Calculations on NaAg3Cl6 in Cmmm with r2SCAN+rVV10 yield a plasma frequency ωp of 1.26 eV, a r.m.s. Fermi speed of 2.14 ×10⁵ m/s, a resistivity–mean free path product (ρλ) of 71.8 ×10⁻¹⁶ Ω m², a minimum plasma frequency of 0.83 eV, a maximum Drude plasma frequency of 1.66 eV and a ρ0λ along the best axis of 40.7 ×10⁻¹⁶ Ω m².

Calculations on Y6AsTe3S2 in C2/m with r2SCAN+rVV10 yield an intensity reflection coefficient at 450 nm of 22 %, an intensity reflection coefficient at 550 nm of 33 %, an intensity reflection coefficient at 633 nm of 43 % and an intensity reflection coefficient at 650 nm of 45 %.

Calculations on CuAu3In in Pmmn with DFT-r2SCAN yield a resistivity–mean free path product along the worst axis of 14.3 ×10⁻¹⁶ Ω m².

Calculations on LaCrSeO6 in P-31c with r2SCAN+U yield a net magnetic moment μ of 0.0 Bohr magnetons per atom.

Calculations on Ag2GeSbTe4 in P2/m with r2SCAN+rVV10 yield an elastic stiffness constant C11 of 100 GPa, an elastic stiffness constant C12 of 38.9 GPa, an elastic stiffness constant C13 of 48.7 GPa, an elastic stiffness constant C22 of 99.4 GPa, an elastic stiffness constant C23 of 48.8 GPa and an elastic stiffness constant C33 of 83.2 GPa.

Calculations on Sr5IrSnN2 in P4/mmm with r2SCAN+rVV10 yield a D(EF) with spin-orbit interaction of 0.17 per eV per atom.

With DFT-r2SCAN, we obtain for V2MoGe in P42/mmc a ħω_p (intraband, unscreened) of 2.41 eV, an unscreened plasma energy (minimum over polarisation directions) of 2.30 eV, a first (lowest) plasmon energy of 20.90 eV, an αs (opaque sample) of 38 %, a visible light transmittance of a 10 nm film of 13 % and a bandwidth of hyperbolic dispersion of 0.00 eV.

With r2SCAN shifted to the HSE06 gap, we obtain for SrSbF5 in Pbcm a long-wavelength refractive index of 1.61, an ε_inf of 2.58, a n(589 nm) of 1.62, a Δn(λ → ∞) of 0.045, a birefringence at a wavelength of 589 nm of 0.048 and a V-number of 46.

Calculations on C24H42As2Br2Pd in P-1 with r2SCAN+rVV10 yield a shear modulus μ of 4.8 GPa, a Young's modulus E of 12.7 GPa, a Poisson's ratio ν of 0.32, a ρ_calc of 1.86 g/cm^3, a bulk modulus −V(∂P/∂V) of 11.4 GPa and a universal elastic anisotropy (AU) of 0.84.

Calculations on Y3PdAu2 in P4/mmm with DFT-r2SCAN yield an Y 4d orbital occupancy per atom of 2.1, a mean energy of the filled yttrium 4d states measured from the Fermi level of -2.51 eV, a Pd 4d orbital occupancy per atom of 9.3, a mean energy of the filled palladium 4d states measured from the Fermi level of -3.28 eV, an Au 5d orbital occupancy per atom of 9.6 and a mean energy of the filled gold 5d states measured from the Fermi level of -5.10 eV.

With DFT-r2SCAN, we obtain for Mg4Pd7Pt in P-1 a plasma frequency ωp of 4.98 eV, a r.m.s. Fermi speed of 6.03 ×10⁵ m/s, a resistivity–mean free path product (ρλ) of 12.6 ×10⁻¹⁶ Ω m², a minimum plasma frequency of 4.37 eV, a maximum Drude plasma frequency of 5.46 eV and a ρ0λ along the best axis of 10.8 ×10⁻¹⁶ Ω m².

Calculations on YAcPuO6 in P-31c with r2SCAN+U yield a spin splitting between the valence band edges of 0.83 eV and a CBM offset between the two spin channels of 0.70 eV.